Calculated properties

With DFT-HSE06, we obtain for BaZr2As2 (I4/mmm) a density of states within about 0.2 eV of the Fermi level of 0.590 states/eV per atom.
Calculations on MnFeGa (No. 107) with DFT-PBEsol yield a density of states within about 0.2 eV of the Fermi level of 1.070 states/eV per atom, a mean Fermi velocity of 1.869 10⁵ m/s, a spin polarisation near the Fermi level of 64.22 %, a shear modulus (Hill average) of 61.66 GPa, a Young's modulus (Hill average) of 165.7 GPa and an elastic constant C11 of 199.4 GPa.
Calculations on Nb3Sb (Pm-3n) (at 2 GPa) with OFR2 yield a density of states within about 0.2 eV of the Fermi level of 0.554 states/eV per atom.
Calculations on Ge$_2$In$_2$Te$_5$ (No. 164) with DFT (LDA) yield a density of states within about 0.2 eV of the Fermi level of 0.268 states/eV per atom.